First-principles data

With DFT-r2SCAN, we obtain for Ta4NiSi (P4/mcc) a ρλ along the worst axis of 27.2 ×10⁻¹⁶ Ω m².
Calculations on Y8Ge3Se3S (R-3m, No. 166) with r2SCAN+rVV10 yield a 4d orbital population per Y atom (occupied states) of 2.0, an occupied Y 4d band center relative to the Fermi level of -2.76 eV, a 4s orbital population per Ge atom (occupied states) of 1.3, an occupied Ge 4s band center relative to the Fermi level of -8.28 eV, a 4p orbital population per Ge atom (occupied states) of 3.3 and an occupied Ge 4p band center relative to the Fermi level of -1.83 eV.
With DFT-r2SCAN, we obtain for MgNi4Sn6 (I-42m, No. 121) a Drude plasma energy ħΩ_p of 3.90 eV, a v_F,rms of 5.17 ×10⁵ m/s, an interconnect figure of merit ρλ of 18.4 ×10⁻¹⁶ Ω m², a minimum unscreened plasma frequency of 3.31 eV, a maximum plasma frequency of 4.16 eV and a ρλ along the most favorable axis of 16.5 ×10⁻¹⁶ Ω m².
Calculations on Ca3Ga2Si2 (C2/m) with DFT-r2SCAN yield a volume of 23.6 Å³/atom.